{"formula": "Mo3Rh2Pt", "sg": "P-6m2", "xc": "hybrid DFT (HSE06)", "lowest zone-centre optic mode frequency (negative when imaginary) [cm^-1]": 71.95}